First-principles data

r2SCAN+rVV10 gives the reaction Mg(C5H5)2(g) + NH2* → NH(MgC5H5)* + C5H6(g) (exchange with a surface group; the two bonds swap partners) at a surface Ga atom on Al0.25Ga0.75N (10-10) surface, otherwise clean (a neighbouring N bears H, 1.29 nm² cell) (remark: one random arrangement of the alloy) a length of the new Mg-N bond in the product of 2.06 Å.